Calculated properties

With r2SCAN+SOC, we obtain for the Zn2AuBaSi (100) surface (I4mm) (t_film = 8.8 Å) a work function Φ of 3.46 eV.